DFT results

| crystal | symmetry | case | functional | density of states within about 0.4 eV of the Fermi level [states/eV per atom] |
|---|---|---|---|---|
| Sc2GaBi3 | No. 187 | neutral Bi monovacancy (VBi) (6-fold site), 24-site supercell | DFT-PBE | 0.638 |
| Pt3TeSe5 | No. 156 | neutral Se monovacancy (VSe) (site 5 of 5), 36-site supercell | PBE+D3(BJ) | 0.333 |